DFT results

With LDA, we obtain for Ba3Sr3S2Se4 (C2) a formation energy referenced to the Immm phases of Ba3SSe2 and Sr3SSe2 of 14.70 meV per atom. Calculations on AlVGe (P4/nmm) with BLYP yield an E_f of -0.18 eV atom⁻¹. Calculations on HfPtSi (F-43m) (+2% uniaxial strain along [001]) with SCAN yield a strain energy per atom of 3.761 meV per atom and an applied uniaxial stress (σ > 0 for tension) of 3.341 GPa. With r2SCAN, we obtain for GaAl2N3 (Imm2) (at 6 GPa) (remark: without LO-TO splitting) a top zone-centre optical mode of 763 cm^-1. With SevenNet-l3i5 (machine-learned potential), we obtain for TiGeO4 (I-4m2) (remark: without LO-TO splitting) a top zone-centre optical mode of 677 cm^-1. With r2SCAN, we obtain for Sr3InO (Pm-3m) (+1% biaxial strain in the (001) plane) (remark: without LO-TO splitting) a top zone-centre optical mode of 253 cm^-1. With SG4, we obtain for IrSi2 (P-62m) an atomic volume of 13.5 Å3/atom. Calculations on CuPbBi (F-43m) with PET-OMat-S (machine-learned potential) yield a bulk modulus of 53 GPa.